Computed values

amorphous InGaZnO4, O atom (bonded to 1 In, 1 Ga and 1 Zn; 2.58 Å from the defect) at an O vacancy (charge +2; the missing O was bonded to 1 Ga and 2 Zn; nearest metals Zn at 1.9 Å, Ga at 2.1 Å, Zn at 2.6 Å, Zn at 2.8 Å and Zn at 3.3 Å) by r²SCAN (remark: such values missed their lab check; a learned potential made the glass) => ¹⁷O quadrupolar coupling constant C_Q 4.36 MHz, asymmetry parameter of the nuclear quadrupole interaction 0.43